Simulation summary

When a neutral N interstitial in Hf2Te3 (R-3, #148) (30-atom simulation cell) is calculated with DFT (r2SCAN), the maximum change in position of a host atom is 0.533 Å. When a neutral O interstitial in WLuSr2O6 (C2/m, #12) (30-atom simulation cell) is calculated with DFT (r2SCAN), the maximum change in position of a host atom is 1.635 Å. When a neutral missing In atom (4-fold site) in Sn2PdAu3In3 (P3m1, #156) (36-atom simulation cell) is calculated with DFT (r2SCAN) (remark: doubtful: a reported test of magnetic order or of stability may not show what is said of it), the maximum change in position of a host atom is 1.126 Å. We ran DFT (r2SCAN) on a neutral H interstitial in Ga12Mg (Im-3, #204) (26-atom simulation cell) and found that its maximum change in position of a host atom is 0.078 Å. When a neutral Rb interstitial in ordered Cs0.75Rb0.25Br (I4/mmm, #139) (32-atom simulation cell) is calculated with DFT (r2SCAN), the maximum change in position of a host atom is 0.515 Å. We ran DFT (r2SCAN) on a neutral B interstitial in Mg2YAg (Cmcm) (32-atom cell) and found that its maximum change in position of a host atom is 0.155 Å. When a neutral Cu interstitial in SrCuNiF6 (C2) (27-atom cell) is calculated with DFT (r2SCAN) (remark: doubtful: the result may have an error that comes from the set-up or the analysis), the maximum change in position of a host atom is 2.026 Å. When a neutral Au interstitial in AuPd4La2Sb3 (P-4m2, #115) (30-atom simulation cell) is calculated with DFT (PBEsol), the maximum change in position of a host atom is 2.180 Å. We ran DFT (r2SCAN) on a neutral Ni interstitial in BiIn2NiPd (P3m1, #156) (30-atom simulation cell) and found that its maximum change in position of a host atom is 0.242 Å. When a neutral Bi interstitial in InBi2Se4I (C2/m, #12) (24-atom simulation cell) is calculated with DFT (r2SCAN), the maximum change in position of a host atom is 1.639 Å. When a neutral O interstitial in LaTaN2O (Pmc21) (40-atom cell) is calculated with DFT (PBEsol), the maximum change in position of a host atom is 0.432 Å. We ran DFT (r2SCAN) on a neutral Li interstitial in wurtzite AlAs (P63mc, #186) (48-atom simulation cell) and found that its maximum change in position of a host atom is 0.123 Å. We ran DFT (r2SCAN) on a neutral Zn interstitial in ZnV2O6 (Amm2) (36-atom cell) and found that its maximum change in position of a host atom is 0.114 Å. We ran DFT (r2SCAN) on a neutral H interstitial in Zn3RuCa2 (R-3m, #166) (24-atom simulation cell) and found that its maximum change in position of a host atom is 0.131 Å. When a neutral F interstitial in HfTiSe4 (Imma) (24-atom cell) is calculated with DFT (r2SCAN), the maximum change in position of a host atom is 0.011 Å. We ran DFT (r2SCAN) on a neutral B interstitial in Nb6TaC3N4 (Cm, #8) (42-atom simulation cell) and found that its maximum change in position of a host atom is 0.097 Å. When a neutral H interstitial in ordered InAs0.2Sb0.8 (Cm, #8) (30-atom simulation cell) is calculated with DFT (r2SCAN), the maximum change in position of a host atom is 0.539 Å. We ran DFT (r2SCAN) on a neutral missing Sn atom (site 3 of 4) in Sn7Cu2Sr3 (P2/m, #10) (24-atom simulation cell) and found that its maximum change in position of a host atom is 0.561 Å. When a neutral B interstitial in Mn2ZrB2 (I4/mmm, #139) (25-atom simulation cell) is calculated with DFT (r2SCAN), the maximum change in position of a host atom is 0.144 Å. We ran DFT (r2SCAN) on a neutral C interstitial in Hf6CN2 (P-31m) (27-atom cell) and found that its maximum change in position of a host atom is 0.110 Å. We ran DFT (r2SCAN) on a neutral C interstitial in Bi4As3 (R-3m) (28-atom cell) and found that its maximum change in position of a host atom is 0.743 Å. We ran DFT (r2SCAN) on a neutral Si interstitial in Ga4Ba3Si2 (C2/m, #12) (27-atom simulation cell) and found that its maximum change in position of a host atom is 1.177 Å. We ran DFT (PBEsol) on a neutral Hf interstitial in Hf4GaAsN2 (P-6m2) (32-atom cell) and found that its maximum change in position of a host atom is 1.901 Å. When a neutral O interstitial in Tl3RbI4 (Cmmm, #65) (32-atom simulation cell) is calculated with DFT (PBEsol), the maximum change in position of a host atom is 0.919 Å.